We ran r2SCAN on TiSrO<sub>3</sub> [Pm-3m] (cubic perovskite structure, in tension along [100], other stresses relaxed) (remark: in r2SCAN the structure is unstable, or nearly so, even before it's strained) and found that its transverse strain (perpendicular to the load and to [010], at 30% tensile strain) is -4.0 %.

We ran PBEsol + Landauer transport on the Σ49 (9-14)[11-2] symmetric tilt grain boundary in bcc Ta (remark: the same calculation in r2SCAN missed its lab check; may include another fault beside the boundary; may depend on the cell's size) and found that its specific resistance is 1.43 fΩ m², its mean electron reflection probability is 71.9 % and its Landauer conductance per area is 0.5035 ×10¹⁵ S/m².

We ran transition-state theory on ωB97M(2)//PBE0-D3(BJ) on the gas-phase reaction Bi(NHtBu)3 → Bi(NH2)(NHtBu)2 + Me2C=CH2 (remark: not checked against measurements) and found that its log10 of the high-pressure rate constant in s⁻¹ (200 °C) is -16.5, its log10 of the high-pressure rate constant in s⁻¹ (300 °C) is -11.2 and its log10 of the high-pressure rate constant in s⁻¹ (400 °C) is -7.4.

When the reaction O-[C4H12NSi]* + WF6 → O-WF5* + [C4H12NSi]F at a full inhibitor layer of bis(dimethylamino)dimethylsilane (bound by SiMe2(NMe2)2 + H* → SiC4H12N* + C2H7N; 2.1 per nm²) on amorphous SiO<sub>2</sub> surface bearing 4.1 OH groups per nm² (1.45 nm² cell, gas at 10 Pa) is calculated with transition-state theory on optB88-vdW//r2SCAN+rVV10 (remark: not checked against measurements; one patch of a glass that a learned potential made; the slab has a lower form; with estimated vibrations), the log10 of the net rate per site in s⁻¹, ignoring competing reactions (250 °C) is -12.7, the log10 of the net rate per site in s⁻¹, ignoring competing reactions (400 °C) is -10.1 and the log10 of the net rate per site in s⁻¹, ignoring competing reactions (550 °C) is -8.5.

When Mn at the Σ5 (001) twist GB in fcc Cu (substituting on the most compressed Cu site, one solute atom per 0.64 nm²) is calculated with r2SCAN (remark: this method missed its lab check), the segregation energy from a substitutional site in bulk Cu (negative if bound) is 0.05 eV.

When C on Si's site next to interstitial H in beta-Si3N4 [P63/m] (charge +1, C1 symmetry, local vibrational mode: the 4th highest of 5, shared by the defect's C and H) is calculated with r2SCAN, the harmonic wavenumber is 1192 cm-1 and the harmonic wavenumber (¹³C in place of ¹²C at the defect's C) is 1170 cm-1.

When a vacuum-separated ZrO<sub>2</sub> (112) slab containing 6 cation planes and constructed from the tetragonal structure (space group P42/nmc) (indexed on a 3.6 × 3.6 × 5.2 Å cell, bare, held to its symmetry) is calculated with r2SCAN+rVV10 (remark: this method missed its lab check; keeps its phase only while its symmetry is held), the change from the bulk in the spacing between cation layers 1 and 2 (counted from the surface, mean of both faces) is -24.0 %, the change from the bulk in the spacing between cation layers 2 and 3 (counted from the surface, mean of both faces) is 15.2 % and the change from the bulk in the spacing between cation layers 3 and 4 (counted from the surface, mean of both faces) is -12.1 %.

We ran DD-RSH-CAM on a germanium-for-carbon substitution (GeC) in B<sub>4</sub>C [Cm] (on the 2a site with 6 B neighbours at a mean 1.74 Å) (remark: a charge may not be stable) and found that its highest stable charge is 0.00 e and its lowest stable charge is -2 e.